Simulation summary

Calculations on BH₂Cl(a) → BHCl(a) + H(a) on the Mo(110) facet with harmonic transition-state theory on rev-vdW-DF2 (remark: this method missed its lab check on barriers) yield a log10 k_f(200 °C) in s⁻¹ of 9.2, a log10 k_f(300 °C) in s⁻¹ of 10.0, a log10 k_f(400 °C) in s⁻¹ of 10.6, a common logarithm of the rate constant of the back reaction in s⁻¹ per site, at 300 °C and unit coverages of 8.5 and a common logarithm of the reaction probability per molecule striking the surface from the gas at 300 °C of 0.0.
Calculations on the reaction O-H* + MoO2Br2 → O-MoOBr2(OH)* on methylated a-SiO₂ (SiOCH model) with 2.8 Si-CH₃ and 1.4 OH per nm² (surface cell area 1.45 nm²) with r²SCAN+rVV10 (remark: this method missed its lab check on barriers; one patch of a glass that a learned potential made; the slab may have a lower form) yield a transition-state energy relative to the adsorbed state of 1.07 eV and an E_TS − E(separated reactants) of 0.37 eV.
Calculations on the gas-phase dissociation WF3(OH)⁻ → WF2(OH) + F⁻ with ωB97M-V//ωB97X-D3(BJ) (remark: not checked against measurements; a ground state's spin is unsure) yield a dissociation energy at 0 K of 3.78 eV.
Calculations on the gas-phase ion-pair formation e⁻ + Si2Cl6 → Si(SiCl3)Cl2⁺ + Cl⁻ + e⁻ with PBE0-D3(BJ)//ωB97X-D3(BJ) (remark: not checked against measurements) yield a thermodynamic threshold energy at 0 K of 8.58 eV.
With r2SCAN meta-GGA, we obtain for an O atom (bonded to 2 In and 1 Ga; 1.69 Å from the defect) at interstitial H (charge -1; as a hydroxyl; nearest metals Zn at 2.5 Å, Zn at 2.6 Å, In at 2.6 Å, In at 2.8 Å and Ga at 2.8 Å) in amorphous In-Ga-Zn-O (In:Ga:Zn = 2:1:1) (remark: not checked against measurements; a learned potential made the glass; metals trap two of the electrons, and in HSE06 such forms are almost never as stable as charge +1; includes a lasting rearrangement of the glass; without the cell's charged background, about 0.2 eV higher per unit of positive charge; with the core hole its sign may differ) an O 1s BE shift (initial state only) vs. mean O BE of the defect-free film of -0.30 eV and a change in the atom's initial-state O 1s binding energy on introducing the defect of 0.12 eV.
Calculations on the reaction iPr-dad* → 2 CH3CH(CH3)NCH* on Ni/Si-terminated NiSi(111) (iPr-dad: 1,4-diisopropyl-1,4-diazabutadiene) with r²SCAN+rVV10//rev-vdW-DF2 (remark: the same calculation in rev-vdW-DF2 missed its lab check; the barrier may be too low, as DFT didn't follow the whole path) yield an E_a,app (from the gas-phase reactant) of -3.21 eV.
Calculations on Re_{Ga} in wurtzite GaN with r²SCAN with HSE06 band edges (remark: a further charge may be stable; a charge may not be stable) yield a most positive stable charge of 4 e.
Calculations on an O atom (bonded to 1 Ga and 2 Zn; 2.75 Å from the defect) at an O vacancy (charge 0; the missing O was bonded to 2 Ga and 1 Zn; nearest metals Ga at 1.5 Å, Ga at 1.6 Å, Zn at 2.0 Å, Zn at 2.7 Å and Zn at 3.6 Å) in amorphous Ga-Zn oxide (Ga:Zn = 1:2) with r2SCAN meta-GGA (remark: such values missed their lab check; a learned potential made the glass) yield a ¹⁷O quadrupole coupling C_Q (eQV_zz/h) of 4.85 MHz and a η (EFG) of 0.70.